DFT results

compound & symmetry & case & method & result \\
\hline
In3Ga3P5As & Cm & 2 + 2 superlattice & PBEsol & average distance between In and its 4 nearest neighbours 2.518 angstrom; average distance between Ga and its 4 nearest neighbours 2.418 angstrom \\
AlGaInP$_{3}$ & Pc, #7 & superlattice, 2/2 stacking & PBEsol & average distance between In and its 4 nearest neighbours 2.515 angstrom; average distance between Al and its 4 nearest neighbours 2.366 angstrom \\